Calculated properties

compound & space group & case & method & remark & result \\
\hline
OH-terminated α-Al₂O₃(0001) (hydroxylated, 15.3 bridging groups per nm²) & - & etch step *Al + *OH + HCl(g) + H2O(g) → *Al-Cl + H2O(g) + H2O(g) (HCl turning OH into H2O, with H2O as the proton's relay), surface unit cell of 1.37 nm² & ωB97M-V//r2SCAN+rVV10 & not checked against measurements; a barrierless path may exist; a higher saddle may lie on the way; a lower path may exist; the saddle covers only a later part of the step; the saddle may be that of another motion & reaction barrier with respect to the path's starting point 1.10 eV; apparent activation barrier relative to the separated reactants -0.15 eV; overall barrier height with desorption, max(Ej − Ei) for state j after state i 1.57 eV \\
amorphous In-Zn oxide (In:Zn = 1:1) & - & O atom (bonded to 2 In and 2 Zn; 3.55 Å from the defect) at an O vacancy (charge 0; the missing O was bonded to 4 In; nearest metals In at 1.9 Å, In at 2.1 Å, In at 2.2 Å, In at 2.4 Å and Zn at 3.5 Å) & HSE06 on r2SCAN geometries & such values missed their lab check; a learned potential made the glass; it may ionize in a larger cell & ¹⁷O C_Q -4.32 MHz \\
Si(001)-2×1, otherwise covered with H, at +1.5% in-plane strain & - & reaction Cl* + H* → HCl(g) (recombinative desorption; both atoms leave one Si atom) with both atoms from the first of two neighbouring top atoms that aren't dimerised (SiH-Cl and SiH-H), surface cell area 2.44 nm² & r2SCAN+rVV10 & not checked against measurements & ΔE_rxn (separated products) 2.53 eV; energy change of reaction up to the adsorbed products 2.23 eV; energy required to desorb the gaseous product 0.30 eV \\
gas-phase dissociative ionization e⁻ + Fe(CO)3(CNMe) → Fe(CO)2(CNMe) + CO⁺ + 2 e⁻ & - & CNMe: methyl isocyanide & ωB97M-V//ωB97X-D3(BJ) & not checked against measurements; the double hybrid and the other functionals disagree; a ground state's spin is unsure & 0 K thermochemical threshold energy 15.53 eV \\
amorphous Si₃N₄ with 4.3×10¹⁴ cm⁻² NH₂ and 4.3×10¹⁴ cm⁻² NH & - & tricarbonyl(trimethylenemethane)ruthenium adsorbed on a full inhibitor layer of butyltrihydroxysilane (bound by Si(nBu)(OH)3 + NH2* → SiC4H11O3* + NH3; 3.4 per nm²), lateral cell area 1.16 nm², under 10 Pa of gas & transition-state theory on HSE06-D3(BJ)//r2SCAN+rVV10 & not checked against measurements; one patch of a glass that a learned potential made; the slab has a lower form; with estimated vibrations & log10 of the equilibrium site occupancy (fraction of sites) by the intact molecule at 250 °C, neglecting reactions -9.3 \\
EtSH adsorbed on hydroxylated monoclinic HfO2(001), with 7.6 bridging OH per nm² & - & 0.95 intact molecules per nm² & r2SCAN+rVV10 & - & shortest S(adsorbate)-Hf(surface) bond length 2.87 Å; min. d(H···S), H-bond with surface O-H as the donor 2.53 Å \\
gallium nitride & - & cobalt atom occupying a gallium lattice site, most stable geometry for each charge state & DD-r2SCAN & not checked against measurements & V_rel (q = 0) 0.1 Å^3; dE_f/dε for biaxial strain in the (001) plane, tension positive, q = 0 -4 meV/%; rate of change of the formation energy with uniaxial-stress tensile strain along [100], q = 0, lowest value over orientations -6 meV/%; dE_f/dε for uniaxial stress ∥ [100] (ε > 0 in tension, q = 0, max. over orientations) 7 meV/% \\
clean tungsten (110) surface & - & (cyclopentadienyl)tris(dimethylamido)hafnium adsorbed on a full inhibitor layer of bis(dimethylamino)dimethylsilane (bound by SiMe2(NMe2)2 → SiC4H12N* + C2H6N*; 1.3 per nm²), 1.48 nm² surface unit cell & r2SCAN+rVV10 & - & closest-contact distance r_min from adsorbate H to inhibitor H 2.13 Å; z(Hf, precursor) − z(top heavy atom, undisturbed layer) 3.3 Å; net Bader charge of the adsorbed molecule -0.01 e \\
AlClF2 adsorbed on Al/Rh-terminated RhAl(110) & - & - & rev-vdW-DF2 & some starts fell apart, so it may be short-lived & ΔZPE of adsorption 0.02 eV; Bader charge on the adsorbate (net) -0.20 e; adsorption-induced work function change at a coverage of one adsorbate per 1.01 nm² 0.76 eV; top harmonic vibrational frequency of the adsorbed species 812 cm-1 \\
a-InGaZnO (In:Ga:Zn = 10:1:1) & - & O atom (bonded to 3 In at 2.01 to 2.14 Å), no defects, quench #4 & LAK on r2SCAN geometries & such values missed their lab check; a learned potential made the glass & ¹⁷O C_Q 3.40 MHz \\
Si₀.₅Ge₀.₅(100)-(2×1):H with one H per dimer atom & - & surface Si atom (bonded to Si and 2 Ge, and to Si of the adsorbate; 0.1 Å below the adsorbate-free surface's top heavy atom) beside the adsorbed product of the step Si-H* + SiH2Cl2 → Si-SiH2Cl* + HCl, adsorbed at a surface density of 0.82 × 10¹⁴ per cm² & HSE06 ΔSCF on r2SCAN+rVV10 geometries & its lab check passed, but had no case like this; one random arrangement of the alloy; the product may have lower forms & Si 2p3/2 binding energy (referenced to the vacuum level of the adsorbate-free surface, calibrated to one measured line) 104.05 eV; Si 2p3/2 chemical shift referenced to the substrate's own Si 2p3/2 line 0.05 eV \\
Ti(CH₃CH(CH₂)CH₃)(CH₃)Cl₂ adsorbed on a (110)-oriented, aluminum-terminated Al₃Ti substrate & - & - & RPBE//rev-vdW-DF2 & the same calculation in rev-vdW-DF2 missed its lab check & formation energy referenced to solid Ti and gas-phase CH₄, HCl and H₂ 1.04 eV \\
gaseous FeCp2 & - & name: bis(cyclopentadienyl)iron & r2SCAN-D4//ωB97X-D3(BJ) & not checked against measurements; the ion is at best metastable & adiabatic electron affinity -0.50 eV; vertical photodetachment energy of the anion 0.78 eV \\
zinc-blende boron nitride & - & cobalt atom occupying a boron lattice site, q = -1, S = 3/2, without phonon–carrier scattering, n_def = 1×10²⁰ cm⁻³ & HSE06 (partly with r2SCAN force constants) + T-matrix and Boltzmann transport & the same calculation in r2SCAN missed its lab check on dopants that give free carriers; the defect's scattering is probably a little low; leaves out scattering by the defect's spin or reorientation & ⟨τph-def⁻¹⟩ at 3 THz 0.57 ns⁻¹; ⟨τph-def⁻¹⟩ at 4 THz 2.6 ns⁻¹; ⟨τph-def⁻¹⟩ at 6 THz 72 ns⁻¹; ⟨τph-def⁻¹⟩ at 8 THz 420 ns⁻¹; ⟨τph-def⁻¹⟩ at 12 THz 76 ns⁻¹; ⟨τph-def⁻¹⟩ at 16 THz 110 ns⁻¹ \\
the reaction RhCp(CO)2(g) + 5/2 O3(g) → Rh(s) + 3/4 CpH(g) + CO2(g) + 9/4 CO(g) + 5/2 O2(g) + 1/4 H2O(g) & - & - & ωB97M(2) with measured sublimation enthalpies & the same calculation in ωB97M-V missed its lab check & reaction enthalpy ΔH at T = 298 K -8.86 eV \\
gaseous Ru(Me-amd) & - & name: (N,N'-dimethylacetamidinato)ruthenium & PBE0-D3(BJ)//ωB97X-D3(BJ) & not checked against measurements; a ground state's spin is unsure & AIE 5.60 eV; vertical electron affinity 0.47 eV; adiabatic electron affinity 0.58 eV \\
diniobium nitride & No. 162 & diffusion of interstitial hydrogen, slowest axis [001], without tunneling correction & r2SCAN+rVV10 + harmonic transition-state theory on rescaled r2SCAN geometries and vibrations & not checked against measurements; reaching this path from the most stable site may cost more & common logarithm of the diffusion constant in m² s⁻¹ at 100 °C -19.9; common logarithm of the diffusion constant in m² s⁻¹ at 400 °C -13.6; common logarithm of the diffusion constant in m² s⁻¹ at 800 °C -10.8; activation energy for diffusion from the Arrhenius slope at 400 °C 1.03 eV; common logarithm of the diffusion frequency factor D₀ in m²/s at 400 °C -5.9 \\
Ta-doped Σ13 (510)[001] symmetric tilt grain boundary in bcc Mo & - & on a Mo site at a distance of 2.2 Å from the grain boundary plane, 1 solute atom per 0.76 nm² of boundary & r²SCAN & this method missed its lab check & dopant or impurity segregation energy, bulk Mo substitutional site as zero (negative if trapped) 0.08 eV \\
HF-assisted hydrolysis of the Si–N bond in the silicon nitride cluster model SiF₃-NHSiH₃ in aqueous solution & - & 3 additional explicit H₂O, etchant at 1 mol L⁻¹, associative reaction path & ωB97M-V/SMD//B3LYP-D4 & this method missed its lab check; no saddle was found, so a constrained structure stands in for it & TS3 electronic energy (Si-N bond breaks, vs. free reactants) -48.3 kJ/mol \\
amorphous In-Ga-Zn oxide (In:Ga:Zn = 3:2:1) & - & O atom (bonded to 2 In and 1 Ga at 1.82 to 2.22 Å), defect-free, quenched sample 2 & HSE06 on r2SCAN geometries & such values missed their lab check; a learned potential made the glass & ¹⁷O C_Q 4.83 MHz \\
amorphous In-Zn oxide (In:Zn = 1:5) & - & Zn atom (neighbours O at 1.91, 2.00 and 2.03 Å; nearest metal Zn at 2.79 Å; 2.1 Å from the defect) at an O vacancy (charge +1; the missing O was bonded to 4 Zn; nearest metals Zn at 1.8 Å, Zn at 2.1 Å, Zn at 2.3 Å, Zn at 2.6 Å and Zn at 3.6 Å) & HSE06 on r2SCAN geometries & a learned potential made the glass; it may ionize in a larger cell; this form is never the stable one in HSE06 & s contribution to the local spin moment in the PAW sphere 0.008 electrons; p-orbital spin population in the atom's PAW sphere 0.014 electrons; nd↑ − nd↓ in the atom's PAW sphere 0.016 electrons \\
IrF(a) → Ir(a) + F(a) dissociation step on the Ir(211) facet & - & - & rev-vdW-DF2 & this method puts whole depositions too far uphill & energy of reaction with all species adsorbed separately 0.41 eV \\
alpha-quartz GeO2 & P3121 & interstitial Cu, in the lowest form on its migration path & r²SCAN & not checked against measurements & algebraically smallest eigenvalue of Pij, the elastic dipole tensor, in the +1 charge state with EF at the valence-band edge (positive if the crystal expands) 1.0 eV; elastic dipole tensor, middle principal component, q = +1, EF at VBM, positive if the defect expands the lattice 2.4 eV; highest principal component of the elastic dipole tensor, P_max (charge state +1, Fermi level at the valence band maximum, positive for expansion of the host) 3.9 eV \\
an isolated pair of neutral Rh and Ta atoms & - & lowest electronic state found & scalar-relativistic r2SCAN & - & excitation energy from the lowest to the next electron configuration found at 1.4 Å 0.19 eV; excitation energy from the lowest to the next electron configuration found at 1.5 Å 0.76 eV; excitation energy from the lowest to the next electron configuration found at 1.6 Å 0.66 eV; excitation energy from the lowest to the next electron configuration found at 1.8 Å 0.16 eV; excitation energy from the lowest to the next electron configuration found at 2 Å 0.12 eV \\
gas-phase dissociative electron attachment e⁻ + BMe → B + CH3⁻ & - & - & r2SCAN-D4//ωB97X-D3(BJ) & not checked against measurements & 0 K thermochemical threshold energy 3.86 eV \\
reaction [Ga(H₂O)₆]³⁺ + C₄H₄O₆²⁻ ⇌ [Ga(C₄H₄O₆)(H₂O)₄]⁺ + 2 H₂O in aqueous solution & - & ligand, in any protonation state: L-tartrate & r2SCAN-D4/SMD//B3LYP-D4 with 12 explicit outer waters & the same calculation in ωB97M-V/SMD missed its lab check; the method's mean absolute error on like measurements is 1.9 log units & log K for binding at 25 °C 6.8 \\
adsorbed CH₃Br on β-phase Mo₂N(001) with a mixed Mo–N termination & - & - & detailed balance with unit sticking on RPBE//rev-vdW-DF2 & the same calculation in rev-vdW-DF2 missed its lab check on binding energies & log10 of the desorption rate constant in s⁻¹ at 200 °C 13.3; log10 of the desorption rate constant in s⁻¹ at 300 °C 13.5; log10 of the desorption rate constant in s⁻¹ at 400 °C 13.6 \\
Pca2₁ HfO₂ with 3.12% Sr on cation sites, compensated by vacancies on 1.56% of O sites & - & fully relaxed, one Hf₃₁SrO₆₃ SQS, lowest unconstrained polarization switching pathway found for 32 f.u. & r2SCAN+rVV10 & - & V‡ per cation site 33.10 Å^3; calculated band gap Eg (at the transition state) 4.32 eV \\
an interstitial O2 molecule in amorphous In-Ga-Zn oxide (In:Ga:Zn = 2:3:1) & - & at a site beside a void where it rests at charge 0 as a triplet O2 molecule, with O bonded to no metal, and O bonded to no metal & HISS & a learned potential made the glass; not checked against measurements, and a related check on crystals missed; one site in one model & U_eff -0.86 eV \\
reaction cyclo[C(CH(CH3)2)CHCH2C(CH3)CHCH]* → cymene* + H* on Ru(10-11) & - & cymene: p-cymene & harmonic transition-state theory on rev-vdW-DF2 & this method missed its lab check on barriers; the saddle is mainly another motion than the bond's breaking & log10 of the forward rate constant in s⁻¹ at 200 °C 8.9; log10 of the forward rate constant in s⁻¹ at 300 °C 9.6; log10 of the forward rate constant in s⁻¹ at 400 °C 10.1; log10 kb (s⁻¹ per site, unit coverages) at 300 °C 1.4 \\
C54 TiSi₂(001)/TiSi₂(001) interface with 11.9 N atoms/nm² & - & written from lowest layer to highest, close-packed rows running in the same direction, cell with a shortest and c longest & LAK + Landauer transport & the same calculation in r2SCAN missed its lab check on sharp joins of pure metals; an idealized interface & area-normalized resistance 3.58 fΩ m²; mean reflection coefficient for electrons 66.0 %; Landauer conductance per unit area 0.1843 ×10¹⁵ S/m² \\
gas-phase reaction W2O2Cl8 → 2 WOCl4 & - & - & rev-vdW-DF2//PBE0-D3(BJ) & not checked against measurements & Δ_dissH(298 K) 29.0 kJ/mol \\